Simulation summary

Crystal & Space group & Method & Result \\
\hline
Sr2PmPaS6 & P21/c & r2SCAN+rVV10 & energy offset between the first and second valence bands 0.00 eV \\
TiNbRh2 & P4/mmm & r²SCAN & nearest-neighbour bond length d(Ti–Rh) 2.60 Å; nearest-neighbour bond length d(Nb–Rh) 2.87 Å \\
Cu2NiMn3(PO4)6 & P1 & r2SCAN+U & P 3p orbital occupancy per atom 1.0; normalized first moment of the occupied P 3p projected density of states about the VBM -5.61 eV; O 2p orbital occupancy per atom 5.0; normalized first moment of the occupied O 2p projected density of states about the VBM -3.48 eV \\
tetragonal ZnZrY₂ & P4/mmm & r²SCAN & worst-axis resistivity scaling figure of merit ρ0 × λ 39.8 ×10⁻¹⁶ Ω m² \\